1. rhombohedral Al4C2Si in R3m, rhombohedral: PET-MAD-S 1.6 (machine-learned potential) C44 18.19 GPa